Calculated properties

[PET-OMAD-S (machine-learned potential)] Nb-Ru-Ni-Al compound NbRu5NiAl5 (No. 119), neutral N interstitial (N_i), 24-atom cell, from the pure elements: formation energy = 1.4 eV
[DFT-PBEsol] Sn2Si6C7Ge (Cm), neutral Si vacancy (site 6 of 6), 32-atom cell, from the pure elements (remark: doubtful: the cell, or its vacuum, may be too small for this result): formation energy = 5.3 eV
[DFT-PBEsol] platinum silver sulfide (Pt2AgS3) (No. 164), neutral Pt-on-Ag antisite (Pt_Ag), 36-atom cell, from the pure elements: formation energy = 0.9 eV
[DFT-r2SCAN] AgAlSe2 (R-3m), neutral Se vacancy, 28-atom cell, from the pure elements: formation energy = 2.7 eV
[DFT-HSE06] Ir-Co-Pt compound IrCo6Pt (No. 187), neutral Pt-on-Co antisite (Pt_Co) (site 1 of 2), 24-atom cell, from the pure elements (remark: doubtful: it includes the strain energy of another functional's geometry): formation energy = -0.3 eV
[DFT-r2SCAN] titanium gallium carbide (Ti3GaC) (No. 221), neutral missing Ga atom (V_Ga), 40-atom cell, from the pure elements: formation energy = 4.0 eV
[DFT-PBEsol] indium gallium phosphide (InGaP2) (No. 156), neutral missing P atom (V_P) (next to 3 Ga and 1 In), 36-atom cell, from the pure elements (remark: doubtful): formation energy = 2.7 eV
[SevenNet-l3i5+D3(BJ) (machine-learned potential)] Sb6S2Se4Te3 (No. 1), neutral Sb-on-Se antisite (Sb_Se) (site 1 of 4), 30-atom cell, from the pure elements (remark: doubtful: it relaxed to a cell whose proportions differ from the given one's by over 8%): formation energy = 0.7 eV
[MACE-MPA-0+D3(BJ) (machine-learned potential)] OsCd2C6N6 (P-31m), neutral Cd vacancy, 30-atom cell, from the pure elements: formation energy = 2.9 eV
[PET-OMat-S (machine-learned potential)] Zr-Au-Zn compound Zr2AuZn (No. 123), neutral Zn-on-Au antisite (Zn_Au), 32-atom cell, from the pure elements: formation energy = 0.5 eV
[DFT-HSE06] Sc4TeSe3 (No. 47), neutral Se-on-Te antisite (Se_Te), 32-atom cell, from the pure elements (remark: doubtful: it includes the strain energy of another functional's geometry): formation energy = -1.1 eV
[DFT (LDA)] Ir-Au-Zn compound Ir2AuZn4 (No. 65), neutral missing Ir atom (V_Ir), 28-atom cell, from the pure elements (remark: doubtful: it includes the strain energy of another functional's geometry): formation energy = 2.4 eV
[DFT-HSE06] Y2Sc2CSb2 (No. 139), neutral Sb-on-Y antisite (Sb_Y), 35-atom cell, from the pure elements (remark: doubtful: it includes the strain energy of another functional's geometry): formation energy = 3.3 eV
[DFT-HSE06] SrY3In4 (P4/mmm), neutral In vacancy, 32-atom cell, from the pure elements (remark: doubtful: it includes the strain energy of another functional's geometry): formation energy = 1.3 eV
[DFT-HSE06] Pd5Si (Cmcm), neutral Pd vacancy (next to 12 Pd), 36-atom cell, Si-rich (remark: doubtful: it includes the strain energy of another functional's geometry): formation energy = 0.6 eV
[TPSS] tungstic oxide (No. 113), neutral missing W atom (V_W), 32-atom cell, W-rich (remark: doubtful: it includes the strain energy of another functional's geometry): formation energy = 12.6 eV
[WC] lead cadmium tin sulfide (Pb3CdSn2S6) (No. 2), neutral missing S atom (V_S) (next to 4 Pb and 2 Sn), 36-atom cell, from the pure elements (remark: doubtful: it includes the strain energy of another functional's geometry): formation energy = 2.1 eV
[MACE-MPA-0 (machine-learned potential)] YHfCu10 (Pmmm), neutral Hf-on-Cu antisite (site 3 of 5), 24-atom cell, from the pure elements: formation energy = 0.8 eV
[DFT-PBEsol] CaAu2 (Imma), neutral Au interstitial, 24-atom cell, Ca-rich: formation energy = 1.5 eV
[DFT-HSE06] La5InTe4 (I4/m), neutral La vacancy (next to 1 In and 5 Te), 30-atom cell, from the pure elements (remark: doubtful: it includes the strain energy of another functional's geometry): formation energy = 2.6 eV
[DFT-PBEsol] indium aluminum arsenide (In5AlAs6) (No. 5), neutral missing In atom (V_In) (site 1 of 5), 36-atom cell, from the pure elements: formation energy = 3.3 eV
[DFT (LDA)] titanium ruthenium phosphide (TiRu3P2) (No. 26), neutral missing Ru atom (V_Ru) (site 2 of 3), 24-atom cell, from the pure elements (remark: doubtful: it includes the strain energy of another functional's geometry): formation energy = 2.3 eV
[DFT (LDA)] Ca-Zn-Al compound Ca2Zn7Al (No. 115), neutral missing Ca atom (V_Ca), 30-atom cell, from the pure elements (remark: doubtful: it includes the strain energy of another functional's geometry): formation energy = 3.3 eV
[DFT-HSE06] Ba-Mg-In compound BaMg4In8 (No. 12), neutral In-on-Mg antisite (In_Mg) (site 1 of 2), 26-atom cell, from the pure elements (remark: doubtful: it includes the strain energy of another functional's geometry): formation energy = 0.3 eV